First-principles data

When monoclinic Ga2Se2S3 [C2/m, No. 12] is calculated with r2SCAN0 (remark: doubtful: it includes the strain energy of another functional's geometry), the ΔH_mix relative to Ga2Se5 (C2/m) and Ga2S5 (C2/m) is 2.381 meV/atom.